Simulation summary

With r2SCAN shifted to the HSE06 gap with spin–orbit coupling, we obtain for GeHgTe4Tl2 (I-42m, #121) a static index of refraction (electronic only) of 3.86, a high-frequency relative permittivity of 14.9, a 589 nm refractive index of 4.07, a long-wavelength birefringence of 0.177, a Δn(589 nm) of 0.732 and a direct absorption onset at α = 1 μm⁻¹ of 0.74 eV.